MgSiO3 (C2/m), (100) surface, 15.5 Å film by GGA-PBEsol -> ionisation energy 6.6 eV
NbMoSe4, 2D sheet by r²SCAN (remark: doubtful) -> density of states N(E) averaged over approximately EF ± 0.4 eV 0.487 states/eV per atom